DFT results

According to r²SCAN+rVV10, the reaction tBuCOOH → O2CtBu* + H* (by O-H scission, opening one of the surface's Si-O bonds; tBuCOOH = pivalic acid) on amorphous SiO2 with 4.1 OH per nm² (1.45 nm² cell) (remark: one patch of a glass that a learned potential made; the slab has a lower form) has a Bader charge of the reacting Si atom at the transition state of 3.36 e and a Bader charge of the reacting H atom at the transition state of 0.64 e.